According to r²SCAN+rVV10, the ligand transfer F* + AlCl(CH3)2 → CH3* + AlFCl(CH3), which hands CH3 to a top Al atom (originally bonded to 3 O and 3 F; already with 2 CH3 in place of as many F) on fluorinated α-Al2O3(0001) with 15.3 F/nm² (1.37 nm^2 surface supercell) (remark: other bonds change too) has a ZPE correction to Ea (from the adsorbed state) of -0.01 eV and a zero-point vibrational energy correction to the TS energy, with separated reactants as the zero of energy of 0.00 eV.
At the HSE06 on r²SCAN geometries level, Fe replacing Ga at the As-core Frank partial of vacancy type in GaAs (space group F-43m) (b = 1/3⟨111⟩, line direction ⟨110⟩, stacking fault on (111), lowest-energy core structure found, one defect per 16.0 Å of dislocation line) (remark: the same calculation in r2SCAN missed its lab check in Si; includes the potential of a charged line, which depends on the cell) shows a dislocation binding energy of the defect with charge -1, positive if attractive of 0.62 eV.
According to HSE06 on r²SCAN+rVV10 geometries, 1L-PtSe2 on polar 1L-CuGaP2Se6 (polar layer strained into a √3×√3 on 1×1 coincidence cell at 30° rotation, with both its copper side and its dipole facing PtSe2) (remark: not checked against measurements) has a computed energy band gap of 1.83 eV.
At the LAK on r²SCAN geometries level, a Ga atom (bonded to 4 O; 3.14 Å from the defect) at an O vacancy holding one H (charge +1; as H on metal; the missing O was bonded to 2 In and 1 Ga; nearest metals Ga at 1.9 Å, In at 2.7 Å, Ga at 3.0 Å, Ga at 3.2 Å and In at 3.2 Å) in amorphous In-Ga mixed oxide with a molar In-to-Ga ratio of 1:2 (remark: such values missed their lab check; a learned potential made the glass; the sign means little, as η is near 1) shows a gallium-71 quadrupolar coupling C_Q of -13.4 MHz.
At the r²SCAN ΔSCF level, interstitial Ir in 4H-SiC (space group P63mc) (4H polytype, charge +3, atom: Si with 4 C at 1.75 to 2.04 Å and 1 Ir at 2.20 Å, 2.2 Å from the defect) (remark: such values missed their lab check; the frozen core may make Si's shifts 10 to 20% too large) shows a Si 2p XPS chemical shift vs. the equivalent site in the defect-free crystal of 2.07 eV, a Si 2p XPS chemical shift vs. the mean of all silicon sites in the defect-free crystal of 2.09 eV, an initial-state term of ΔEB(Si 2p) (defective minus perfect crystal, same site) of 2.28 eV and a screening contribution to the Si 2p binding-energy shift with respect to the corresponding site in the pristine crystal of -0.21 eV.
According to r²SCAN ΔSCF on r²SCAN+rVV10 geometries, a Si atom (bonded to 3 O and C) of intact adsorbed SiPh(OMe)3 on dried amorphous SiO2, with strained, exposed Si and 1.4 free OH per nm² (coverage 0.69 per nm²) (remark: its lab check passed, but had no case like this; one small patch, and a learned potential made the glass; the surface is metastable, as it has a lower form; at best metastable, as a reacted form is lower) has a Si 2p3/2 BE (vs. E_vac of the adsorbate-free surface, one-point calibration to experiment) of 108.58 eV, a Si 2p3/2 CLS relative to the substrate component of -0.23 eV, an initial-state component of the Si 2p3/2 binding energy shift with respect to the substrate line of 0.00 eV and a final-state relaxation term in BE(Si 2p3/2) − BE(substrate Si 2p3/2) of -0.23 eV.
According to harmonic transition-state theory on optB88-vdW//rev-vdW-DF2, Si3H8* dissociation to SiH3SiHSiH3* and H* on CH3CH(CH3)O-precovered (4.4 nm⁻²), Si-terminated C54-TiSi2(111) (cell cross-section 1.36 nm^2) (remark: the same calculation in rev-vdW-DF2 missed its lab check on clean surfaces' barriers; the layer has a lower arrangement that the search missed; the surface itself rearranges; counts from the reactant's rearranged layer; the top may be too high, as its layer is in a higher form than the reactant's; the search may have missed a lower arrangement of the layer) has a log10 of the reactive sticking coefficient at 300 °C, neglecting site blocking by the layer of -21.7.
According to HSE06 on r²SCAN+rVV10 geometries, antipolar orthorhombic (Pbca) ZrO2 with N on 3.12% of the anion sites and compensating vacancies on 1.56% of the O sites (clamped to the polar phase's (001) plane at -2% biaxial strain, in its own lowest orientation, Zr32O61N2 cell) (remark: not checked against measurements) has a highest occupied electronic level measured from that of the polar Pca2_1 film, with energies lined up at the anions of 0.09 eV and a conduction band minimum relative to that of the polar Pca21 film (aligned at the anions) of -0.08 eV.
At the HISS level, a Si dangling bond (backed by two Si and one Ge, a model of the Pb1 centre) with P in place of the Si near the interface of SiO2 layer on Si0.75Ge0.25(001) strained to match silicon in-plane (depth in Si0.75Ge0.25 = 1.0 Å, relative to interface 1) (remark: one site in one model; shallow levels aren't counted) shows a q (E_VBM ≤ EF ≤ E_CBM, Si0.75Ge0.25) of 0.00 e.
At the PBEsol level, the band of the N-C stretch of CH2 bonded to C and N (mixed with the N-C stretch of CH3 bonded to N; the higher in wavenumber of 2 such; 3 modes per cell) at the reacting site after the step N-H* + Hf(NEtMe)4 → N-Hf(NEtMe)3* + HNEtMe on NH2/H-terminated Si(100)-(2×1) (one of each per dimer, all NH2 on the same side of the dimer row) (supercell cross-section 1.2 nm²) (remark: the product may have lower forms) shows an intensity-weighted band centre (harmonic) of 1171 cm^-1.
According to PBEsol on HSE06 geometries, the P_Si–C_N complex in Si2N2O (space group Cmc21) (charge -1, spin 1/2, about C1 symmetry, nucleus: P with 1 C at 1.71 Å, 1 O at 1.74 Å and 2 N at 1.74 to 1.86 Å, part of the defect and with the most spin) (remark: this charge is never the stable one; the isotropic part lacks core polarization; in a test radical the isotropic part was over 25% off the all-electron value) has an isotropic ³¹P hyperfine coupling constant of 3023 MHz and an anisotropic part of the ³¹P hyperfine tensor, (A∥ − a_iso)/2 of 111 MHz.
According to RPBE on r²SCAN geometries, Zn on C's site in Ta2AlC (space group P63/mmc) (remark: not checked against measurements) has a Zn impurity formation energy, referenced to bulk Zn and diamond of 5.43 eV.
According to rev-vdW-DF2, an ordered monolayer of the sulfonic acid C10H5F17O3S (R-SO3H → RSO3* + H*, R = 1H,1H,2H,2H-perfluorodecyl, H* on a surface anion) on clean hexagonal La2O3(0001) (surface density 2.99 molecules per nm², 2 in each cell) (remark: this kind of calculation missed its lab check; such changes were mostly too negative; includes a rearrangement of the surface) has a change in work function after coating, taken as the vacuum-level step with band bending neglected of -0.46 eV.
According to HSE06, the La_Zr–La_Zr complex in ZrSiO4 (space group I41/amd) (charge -1, spin 1/2, about Cs symmetry, nucleus: O with 1 Si at 1.62 Å and 2 La at 2.39 to 2.41 Å, with the most spin) has an a_iso(¹⁷O) of -27.1 MHz, an A_dip(¹⁷O) (A∥ = A_iso + 2A_dip) of -69.5 MHz, a ¹⁷O quadrupole coupling constant of -7.82 MHz, an asymmetry of the EFG tensor of 0.62, a N↑ − N↓ in the atom's Voronoi cell of 0.432 electrons and a net s-electron spin within the atom's projector augmented-wave sphere of 0.007 electrons.
According to HSE06 ΔSCF on r²SCAN+rVV10 geometries, a C atom (bonded to H, 2 C and Mg; one of 4 alike) of intact adsorbed MgCp2 on clean GaN(10-10) (at a coverage of 1.01/nm²) (remark: not checked against measurements; partly dissociated, with a bond stretched by over 18%) has a C 1s binding energy minus that of C bonded to H, 2 C and Mg in gaseous MgCp2 of -0.28 eV.
According to HSE06 ΔSCF on r²SCAN+rVV10 geometries, a C atom (in C12H29N3Ta; bonded to 2 H, N and C; one of 4 alike) of the adsorbed product of the step O-H* + Ta(NtBu)(NEt2)3 → O-Ta(NtBu)(NEt2)2* + HNEt2 on a-InGaZnO4 functionalized with OH at 6.9 groups/nm² (at a coverage of 0.86/nm²) (remark: not checked against measurements; one small patch, and a learned potential made the glass; the surface is metastable, as it has a lower form; the product may have lower forms) has a core-level C 1s binding-energy shift (relative to C bonded to 2 H, N and C in gaseous Ta(NtBu)(NEt2)3, a mean over 6 such atoms) of -0.53 eV.